Computed values

GGA-PBEsol gives intermetallic MoFe$_{5}$ in C2/m a magnetic moment of 1.7 μB/atom. HSE predicts that ordered MgSn$_{0.5}$Ge$_{0.5}$As$_{2}$ in I$\bar{4}$ has a theoretical energy band gap of 1.4 eV. GGA-PBEsol predicts that HfCo2ZnGe2 in P-3m1 has an in-plane ρλ product of 11.72 10⁻¹⁶ Ω m², a ρ$_{0λ}$ along c of 11.07 10⁻¹⁶ Ω m², a Poisson's ratio (Hill) of 0.339, a polycrystalline P-wave velocity of 4.922 km/s, an aggregate shear-wave velocity V$_{S}$ of 2.431 km/s and an elastic Debye temperature θ$_{D}$ of 338.8 K. PET-MAD-S 1.6 (machine-learned potential) predicts that the scandium yttrium aluminum nitride Sc$_{2}$YAl$_{2}$N$_{5}$ in R$\bar{3}$m has a G$_{VRH}$ of 139.9 GPa, a Young's modulus (Voigt–Reuss–Hill average) of 341.3 GPa, an elastic stiffness constant C$_{11}$ of 404.2 GPa, an elastic stiffness constant C$_{12}$ of 123.6 GPa, an elastic stiffness constant C$_{13}$ of 77.73 GPa and an elastic stiffness constant C$_{33}$ of 459.8 GPa.